| Formula | Space group | Case | Functional | Remark | Result |
|---|---|---|---|---|---|
| IrO2 | P42/mnm | rutile-type structure, in tension along [001], other stresses relaxed | r2SCAN | not checked against measurements; run without spin, though a magnetic state lies lower at the highest stress; approximate; only a few wavevectors were tested | ideal strength (true stress, limited by phonon instability) 62.6 GPa; tensile ε_eng at instability onset 14.0 % |
| boron nitride (BN) | P63mc | wurtzite structure, in tension along [2-1-10], other stresses relaxed | r2SCAN | not checked against measurements; approximate; only a few wavevectors were tested | ideal strength (true stress, limited by elastic instability) 85.0 GPa; tensile ε_eng at instability onset 15.3 % |
| WC | P-6m2 | WC-type structure, under a constant hydrostatic pressure of 4 GPa, in tension along [0001], other stresses relaxed, stress and strain counted from the hydrostatic state | r2SCAN | not checked against measurements; approximate; only a few wavevectors were tested | ideal strength (true stress, limited by phonon instability) 87.3 GPa; tensile ε_eng at instability onset 12.8 % |